DFT results

Task: estimate the B2GP-PLYP-D3(BJ)//ωB97X-D3(BJ) result for gaseous PtBr(CO)2 (name: bromodicarbonylplatinum) (remark: not checked against measurements).
Answer: vertical IE 8.56 eV, AIE 8.32 eV, EA (vertical) 2.54 eV, adiabatic electron affinity 3.36 eV and vertical electron detachment energy of the anion 4.00 eV

Q: What does r²SCAN-D4//ωB97X-D3(BJ) give for gaseous SiCl3(SH) (name: trichloro(sulfanyl)silane) (remark: not checked against measurements)?
A: The vertical IE is 10.12 eV, the AIE is 9.82 eV, the adiabatic electron affinity is 0.83 eV and the vertical electron detachment energy of the anion is 2.85 eV.

Q: What does PBE0-D3(BJ)//ωB97X-D3(BJ) give for gaseous CoCp(CO)(N2) (name: carbonyl(cyclopentadienyl)(dinitrogen)cobalt) (remark: the double hybrid and the other functionals disagree; a ground state's spin is unsure)?
A: The vertical IE is 6.93 eV.

Q: What does B2GP-PLYP-D3(BJ)//ωB97X-D3(BJ) give for gaseous Bi(SiH3)3 (name: tris(silyl)bismuth) (remark: not checked against measurements)?
A: The vertical IE is 8.68 eV, the AIE is 7.76 eV, the adiabatic electron affinity is 0.32 eV and the vertical electron detachment energy of the anion is 1.38 eV.

Q: What does ωB97M-V//ωB97X-D3(BJ) give for gaseous Ir(CO)(PF3) (name: carbonyl(trifluorophosphine)iridium) (remark: not checked against measurements)?
A: The vertical IE is 8.39 eV.

Q: What does r²SCAN-D4//ωB97X-D3(BJ) give for gaseous AlMe(NH2)2 (name: diamido(methyl)aluminium) (remark: this method's mean absolute error is over its lab check's limit)?
A: The vertical IE is 8.66 eV.

Q: What does B2GP-PLYP-D3(BJ)//ωB97X-D3(BJ) give for gaseous tBuSH (name: tert-butanethiol)?
A: The vertical IE is 8.96 eV and the AIE is 8.85 eV.

Task: estimate the B2GP-PLYP-D3(BJ)//ωB97X-D3(BJ) result for gaseous Ti(O)H2 (name: dihydridooxotitanium) (remark: not checked against measurements).
Answer: vertical IE 10.41 eV, ionization energy (adiabatic, cation rearranged) 7.48 eV, EA (vertical) 1.11 eV, adiabatic electron affinity 1.54 eV and vertical electron detachment energy of the anion 1.76 eV

Q: What does B2GP-PLYP-D3(BJ)//ωB97X-D3(BJ) give for gaseous GeCl4(NHMe2) (name: tetrachloro(dimethylamine)germanium) (remark: not checked against measurements)?
A: The vertical IE is 10.47 eV, the ionization energy (adiabatic, cation in loosely held pieces) is 8.15 eV, the EA (vertical) is 0.58 eV, the adiabatic electron affinity is 1.84 eV and the vertical electron detachment energy of the anion is 3.01 eV.

Task: estimate the B2GP-PLYP-D3(BJ)//ωB97X-D3(BJ) result for gaseous CHFCl (name: chlorofluoromethyl radical) (remark: not checked against measurements).
Answer: vertical IE 9.24 eV, EA (vertical) -0.05 eV and vertical electron detachment energy of the anion 2.25 eV

Q: What does CCSD(T)//ωB97X-D3(BJ) give for gaseous Mo(PMe3) (name: (trimethylphosphine)molybdenum) (remark: not checked against measurements; a ground state's spin is unsure)?
A: The vertical IE is 5.06 eV, the AIE is 4.97 eV, the EA (vertical) is 0.25 eV and the adiabatic electron affinity is 0.28 eV.

Q: What does B2GP-PLYP-D3(BJ)//ωB97X-D3(BJ) give for gaseous ReCl5 (name: rhenium pentachloride) (remark: not checked against measurements)?
A: The vertical IE is 9.11 eV, the AIE is 9.19 eV, the EA (vertical) is 3.18 eV, the adiabatic electron affinity is 3.75 eV and the vertical electron detachment energy of the anion is 4.24 eV.

Task: estimate the PBE0-D3(BJ)//ωB97X-D3(BJ) result for gaseous Mn(OAc) (name: (acetato)manganese) (remark: not checked against measurements).
Answer: vertical IE 7.30 eV, AIE 7.05 eV, EA (vertical) 0.55 eV, adiabatic electron affinity 0.64 eV and vertical electron detachment energy of the anion 1.02 eV

Task: estimate the r²SCAN-D4//ωB97X-D3(BJ) result for gaseous BH(OtBu) (name: (tert-butoxo)hydridoboron) (remark: not checked against measurements).
Answer: vertical IE 7.58 eV, AIE 5.92 eV, adiabatic electron affinity -0.13 eV and vertical electron detachment energy of the anion 0.18 eV

Task: estimate the B2GP-PLYP-D3(BJ)//ωB97X-D3(BJ) result for gaseous InMe2(PH3) (name: dimethyl(phosphine)indium) (remark: not checked against measurements).
Answer: vertical IE 6.08 eV, AIE 5.19 eV, EA (vertical) 0.54 eV, AEA (anion consists of loosely bound fragments) 1.10 eV and anion vertical detachment energy (anion consists of loosely bound fragments) 1.55 eV

Q: What does ωB97M-V//ωB97X-D3(BJ) give for gaseous Te(NMe2) (name: (dimethylamido)tellurium) (remark: not checked against measurements; spin-contaminated)?
A: The vertical IE is 7.53 eV and the AIE is 7.52 eV.